| compound | space group | case | functional | result |
|---|---|---|---|---|
| In2BP3 | I-4m2 | (001) in-plane biaxial strain of -2.4% | rev-vdW-DF2 | computed direct band gap 0.327 eV |
| Hf2MoAu | Fm-3m | - | DFT (r2SCAN) | E_form -0.29 eV atom⁻¹ |